DFT results

quadruple perovskite DyCu3Mn4O12 by r2SCAN meta-GGA -> ΔE$_f$ -1.93 eV/atom
ScHf$_5$N$_6$ (R$\bar{3}$m) by r2SCAN meta-GGA -> shear elastic modulus 186 GPa, elastic modulus 452 GPa
BiCd$_2$O$_2$(AsO$_4$) (Cmc2$_1$), spin polarisation off by r2SCAN meta-GGA -> volume 14.0 A^3/atom
Ca7MnSn4Se16 (C2/m) by HSEsol -> calculated band gap 1.15 eV
TcAlGe (I4/mmm) by r2SCAN meta-GGA -> bulk modulus B 141 GPa
Nb$_2$GeN (P6$_3$/mmc) by r2SCAN meta-GGA -> calculated band gap 0.00 eV
β-trisilicon tetranitride, P at the Si position (PSi) by r2SCAN, against HSE06's band edges -> donor transition level below the conduction band minimum 1.72 eV, acceptor ionization energy ΔE$_A$ from the valence band edge 4.05 eV, deepest defect level measured from the nearest band edge 1.72 eV
SrFe$_2$(PO$_4$)$_2$ (P2$_1$/c) by r2SCAN+U -> ΔE$_f$ -2.53 eV/atom
Sc3PN (Cmcm), (131) surface by r2SCAN meta-GGA -> specific surface energy 1.33 J/m2
Y$_3$IrO$_6$ (R$\bar{3}$), Fe at the Ir position (FeIr) by the study of a defect (r2SCAN, against HSE06's band edges) -> ΔH$_f$ of the defect at E$_F$ = E$_{VBM}$ + E$_g$/2 in its most favorable growth limit -0.65 eV
Nd$_2$GeO$_5$ (P2$_1$/c) by r2SCAN meta-GGA (remark: 4f moments left out) -> total magnetic moment per atom 0.00 μB per atom
Heusler Ni$_2$MnGe (Fm$\bar{3}$m) by r2SCAN meta-GGA -> bulk modulus B 174 GPa
ErVO4 (I41/a) by r2SCAN+rVV10 (remark: 4f levels left out) -> calculated band gap 3.04 eV
Hg$_2$CdTe$_2$Se (Cmc2$_1$), interstitial Cl ($\mathrm{Cl_{i}}$) by a hydrogen-like model (on r2SCAN+rVV10's band mass) (remark: a hydrogen-like estimate) -> donor transition level below the conduction band minimum 0.00 eV, deepest defect level measured from the nearest band edge 0.00 eV
MgGeBr4 (R-3m) by r2SCAN+rVV10 -> density 4.15 g/cm3, energy relative to competing phases 13 meV per atom, cohesive energy 3.09 eV/atom
Ga4SnC4 (P63mc) by the study of doping limits (r2SCAN, against HSE06's band edges) -> n-type Fermi-level pinning position below the conduction band edge 1.64 eV, p-type pinning level E$_{pin}$ − E$_{VBM}$ -0.13 eV, larger of the n-type and p-type doping limits 1.64 eV
La3IrCd3 (R-3) by r2SCAN meta-GGA -> volume 28.3 A^3/atom
ZnAl$_2$Se$_2$S$_2$ (C2) by r2SCAN+rVV10 -> bulk modulus B 51 GPa
(10$\bar{1}$0)-oriented TiCrAs$_2$ surface (P$\bar{3}$m1) by r2SCAN meta-GGA -> E$_{ads}$(H) from r2SCAN -0.338 eV
(001)-oriented YCo$_2$Ge$_2$ surface (I4/mmm) by r2SCAN meta-GGA -> work function φ 2.86 eV
potassium calcium fluorocarbonate (P$\bar{6}$m2) by HSE06 hybrid DFT -> calculated minimum direct band gap 6.22 eV
(10$\bar{1}$4)-oriented LuNbC$_2$ surface (R$\bar{3}$m) by r2SCAN meta-GGA -> work function φ 3.97 eV
Ga$_{24}$WB$_7$N$_{32}$ (P1) by r2SCAN meta-GGA (remark: the magnetic order is undecided) -> total magnetic moment per atom 0.02 μB per atom
(230)-oriented Na$_2$CdGeS$_4$ surface (Pmn2$_1$) by r2SCAN meta-GGA -> specific surface energy 0.27 J/m2